Simulation summary

Compound & Case & Functional & Remark & d$_{min}$(C-Mo) at the C solute [Å] & Bader partial charge of the C impurity atom [e] & Voronoi polyhedral volume of the C solute atom [Å³] \\
\hline
C at the Σ5 (210)[001] symmetric tilt grain boundary in bcc Mo & most stable site, one solute atom per 0.89 nm² & r²SCAN & - & 2.21 & -1.53 & 9.8 \\
C at the coincidence interface of Mo(110) with N-terminated wurtzite AlN(000-1) & most stable site, one solute atom per 0.84 nm², matched at 6:5 surface cells, rotated by 19.5°, AlN strained by 1.4% and -0.6% & r²SCAN & an idealized interface, with no sites tried inside the AlN & 2.03 & -1.37 & 12.6 \\
carbon at the coincidence-lattice interface of molybdenum (110) with the oxygen-terminated (0001) face of α-quartz SiO$_2$ & most stable site, one solute atom per 1.19 nm², matched at 17:6 surface cells, rotated by 4.7°, SiO2 strained by -0.9% and -4.3% & r²SCAN & an idealized interface, with no sites tried inside the SiO2; the partner has distorted & 2.01 & -1.35 & 12.3 \\